## Rh(100) with one Rh atom 1.8 Å below the surface replaced by S, S relaxes off the site
rev-vdW-DF2 results
remark: metastable, as the impurity lies over 1 eV lower away from the site
Δz of S from the topmost clean-surface atoms (positive outward): -0.64 angstrom
S displacement from the ideal lattice site: 1.19 angstrom
d_min(S–Rh): 2.22 angstrom
AIM atomic charge q_S: -0.21 e
largest atomic displacement in the host lattice: 0.21 angstrom